The band of the Si-H stretch of SiH2 bonded to two Si (2 modes per cell) at the reacting site after the step Si2H6(g) → Si2H5* + H* (at the two atoms of one dimer (bare Si and bare Si)) on clean, 2×1-reconstructed (001) face of silicon (2.4 nm² cell) was studied in DFT-PBEsol (remark: not checked against measurements; the product may have lower forms), where its infrared intensity (per cell, field normal to the surface) equals 34 km/mol.
Within DFT-PBEsol, the band of the bend of OH bonded to Hf and Si (mixed with the bend of OH bonded to Si; motion of the slab's own bonds; the higher in wavenumber of 2 such; 2 modes per cell) at the reacting site before the step Hf-O-H* + ZrCl4 → Hf-O-ZrCl3* + HCl (earlier: HfCl4 binds at O-H and loses Cl as HCl, then H2O replaces the grafted group's Cl with OH, releasing HCl (three times)) on (101) surface of α-cristobalite SiO2 with 4.9 Q³ silanols/nm² (1.6 nm² cell) (remark: not checked against measurements; rough, from few k-points) is found to have an infrared intensity (per cell, summed over both in-plane directions) of 440 km/mol.